Computed values

CuGaP₂Sr [I4̄m2, No. 119] (on the lattice of BaCuGaP2) was studied in rev-vdW-DF2, where its computed VBM–CBM gap equals 0.00 eV.
CaO₆Sc₂Sn [R3, No. 146] was studied in DFT (PBE) (remark: doubtful), where its direction-averaged hole mass m_h (harmonic mean) equals 2.985 m0.